DFT results

Q: What does PBEsol give for the Si supercell with 1 Si removed and 2 C, 1 Ge and 1 H inserted (q = −1, structure 710062)?
A: The energy from the start is -1.43 eV.